First-principles data

With r2SCAN+rVV10, we obtain for the reaction Mo(MeCp)(CO)2(NO) → Mo(MeCp)(CO)(NO)* + CO* (Mo(MeCp)(CO)2(NO) = dicarbonyl(methylcyclopentadienyl)(nitrosyl)molybdenum) on Pt(111) (clean surface) (supercell area of 1.07 nm²) (remark: its electronic state is in doubt) a dTS(Mo–C) of the bond cleaved in the reaction of 2.63 angstrom, a TS imaginary frequency (lower bound) of 201 cm^-1 and a zero-point correction to the activation energy measured from the separated reactants of -0.02 eV.